r2SCAN+rVV10 gives layered hexagonal (held flat) AlN with Zn on 16.7% of the cation sites and Zr on 16.7% of the cation sites (clamped to the wurtzite phase's (0001) plane at +3% biaxial strain, one quasi-random Al32Zn8Zr8N48 cell) a volume per cation of 21.30 Å^3, an axial ratio of 1.348 and an average in-plane normal stress, (σ1 + σ2)/2, tension positive of -8.4 GPa.